First-principles data

Crystal & System & Theory & Remark & Absolute IR intensity A per cell (E-field perpendicular to the surface) [km/mol] \\
\hline
α-quartz SiO$_2$(0001) slab with geminal silanols at 9.7 per nm² & band of the rock of CH3 bonded to Si (the 3rd highest in wavenumber of 3 such; one mode per cell) at the reacting site after the step O-H* + SiMe3(NMe2) → O-SiMe3* + HNMe2, 1.4 nm² surface cell & rev-vdW-DF2 & not checked against measurements; the product may have lower forms & 0.1 \\